We ran OFR2 on sulfur replacing phosphorus ($\mathrm{S_{P}}$) (site 1 of 5) in Al$_3$B$_5$P$_5$As$_3$ (P3m1) (1 out of 15) and found that its calculated energy gap between occupied and unoccupied states is 0.000 eV.
When hafnium replacing mercury ($\mathrm{Hf_{Hg}}$) in cinnabar-type HgSe (1 out of 12) is calculated with GGA-PBEsol, the calculated energy gap between occupied and unoccupied states is 0.157 eV.